Simulation summary

When a surface Hf atom (bonded to 3 O and 4 F, and to N of the adsorbate; 2.1 Å below the adsorbate-free surface's top heavy atom) beside intact adsorbed NH3 on monoclinic HfO$_2$($\bar{1}$11) fluorinated to 18.3 F atoms/nm² (coverage 0.76 per nm²) is calculated with r2SCAN ΔSCF on r2SCAN+rVV10 geometries (remark: its lab check passed, but had no case like this; the surface is metastable, as it has a lower form; its calibration, in a metal, may not carry over; a bond of the surface opens; less sure for a transition metal in a compound), the Hf 4f7/2 core-level binding energy (CLBE, from the surface's pre-adsorption vacuum level, aligned to one measured peak) is 24.83 eV.